Simulation summary

Ga$_{2}$Co$_{4}$CaSrB$_{2}$ (C2) by MACE-MPA-0 (machine-learned potential) → volume per atom 15.3 Å^3/atom
Co$_{4}$Rh$_{3}$Ru$_{5}$ (P3m1), $\mathrm{Ni_{Co}}$ (next to 6 Co, 3 Rh and 3 Ru), x_Ni = 25% by WC → density of states N(E) averaged over approximately E$_{F}$ ± 0.4 eV 1.124 states/eV per atom, DOS spin polarization near E$_{F}$ -7.19 %, net spin magnetic moment per cell 4.415 μB, maximum atom-resolved spin moment 1.696 μB
Nb8AsP7 (Amm2), Bi substituting for P (site 3 of 5), 1 in 14 by r²SCAN+SOC (remark: doubtful: it includes the strain energy of another functional's geometry) → energy of substitution 3.91 eV
Zr$_{2}$Hf (Cmcm) by PET-OMAD-S (machine-learned potential) → E$_{form}$ 0.00 eV per atom